{"formula": "a-Ga2O3", "case": "Ga atom (neighbours O at 1.80, 1.84, 1.85 and 1.94 Å; nearest metal Ga at 2.96 Å; 2.4 Å from the defect) at interstitial H (charge +1; as a hydroxyl; nearest metals Ga at 2.3 Å, Ga at 2.4 Å, Ga at 2.4 Å, Ga at 2.5 Å and Ga at 2.9 Å)", "xc": "LAK on r2SCAN geometries", "remark": "such values missed their lab check; a learned potential made the glass", "quadrupole interaction constant C_Q of the ⁷¹Ga nucleus [MHz]": 29.9, "asymmetry parameter η of the electric field gradient tensor": 0.38}
{"formula": "amorphous 2:3:1 indium-gallium-zinc oxide", "case": "Ga atom (bonded to 5 O at 1.88 to 2.01 Å), defect-free, quenched sample 8", "xc": "DFT-r2SCAN", "remark": "such values missed their lab check; a learned potential made the glass; the sign means little, as η is near 1", "quadrupole interaction constant C_Q of the ⁷¹Ga nucleus [MHz]": 10.0, "asymmetry parameter η of the electric field gradient tensor": 0.92}
{"formula": "amorphous Ga-Zn oxide (Ga:Zn = 5:1)", "case": "Ga atom (bonded to 4 O; 2.90 Å from the defect) at an O vacancy holding two H (charge 0; as two H on metals; the missing O was bonded to 2 Ga and 1 Zn; nearest metals Ga at 1.7 Å, Ga at 1.9 Å, Zn at 2.0 Å, Ga at 3.0 Å and Ga at 3.2 Å)", "xc": "LAK on r2SCAN geometries", "remark": "such values missed their lab check; a learned potential made the glass", "quadrupole interaction constant C_Q of the ⁷¹Ga nucleus [MHz]": -21.6}
{"formula": "amorphous Ga-Zn oxide (Ga:Zn = 2:1)", "case": "Ga atom (bonded to 4 O; 2.71 Å from the defect) at interstitial H (charge -1; as H on metal; nearest metals Ga at 1.6 Å, Ga at 2.7 Å, Zn at 3.0 Å, Zn at 3.0 Å and Ga at 3.1 Å)", "xc": "DFT-r2SCAN", "remark": "such values missed their lab check; a learned potential made the glass; usually not the lowest form at this charge; the sign means little, as η is near 1", "quadrupole interaction constant C_Q of the ⁷¹Ga nucleus [MHz]": 16.3, "asymmetry parameter η of the electric field gradient tensor": 0.95}
{"formula": "amorphous In-Ga mixed oxide with a molar In-to-Ga ratio of 1:2", "case": "Ga atom (bonded to 5 O; 3.68 Å from the defect) at an O vacancy (charge +2; the missing O was bonded to 3 Ga; nearest metals Ga at 2.1 Å, Ga at 2.4 Å, Ga at 2.5 Å, In at 3.2 Å and Ga at 3.3 Å)", "xc": "HSE06 on r2SCAN geometries", "remark": "such values missed their lab check; a learned potential made the glass", "quadrupole interaction constant C_Q of the ⁷¹Ga nucleus [MHz]": -19.6}
{"formula": "amorphous In-Ga mixed oxide with a molar In-to-Ga ratio of 1:5", "case": "Ga atom (with a share of the trapped electrons; neighbours O at 1.91, 1.99 and 2.03 Å; H at 1.72 Å; nearest metal In at 2.75 Å; 1.72 Å from the defect) at an O vacancy holding one H (charge -1; as H on metal; the missing O was bonded to 1 In and 2 Ga; nearest metals In at 1.9 Å, Ga at 2.0 Å, Ga at 2.8 Å, Ga at 3.5 Å and Ga at 3.6 Å)", "xc": "HSE06 on r2SCAN geometries", "remark": "such values missed their lab check; a learned potential made the glass; it may ionize in a larger cell; metals trap two of the electrons, and in HSE06 such forms are almost never as stable as charge +1", "quadrupole interaction constant C_Q of the ⁷¹Ga nucleus [MHz]": 16.2, "asymmetry parameter η of the electric field gradient tensor": 0.64}
{"formula": "amorphous Ga-Zn mixed oxide with a molar Ga-to-Zn ratio of 1:1", "case": "Ga atom (bonded to 4 O at 1.83 to 1.86 Å) (the higher in coupling of 2 such), defect-free, quenched sample 6", "xc": "HSE06 on r2SCAN geometries", "remark": "such values missed their lab check; a learned potential made the glass", "quadrupole interaction constant C_Q of the ⁷¹Ga nucleus [MHz]": -9.0}
{"formula": "amorphous In-Ga-Zn oxide (In:Ga:Zn = 1:4:1)", "case": "Ga atom (bonded to 5 O at 1.85 to 1.98 Å), defect-free, quenched sample 3", "xc": "HSE06 on r2SCAN geometries", "remark": "such values missed their lab check; a learned potential made the glass", "quadrupole interaction constant C_Q of the ⁷¹Ga nucleus [MHz]": 18.7}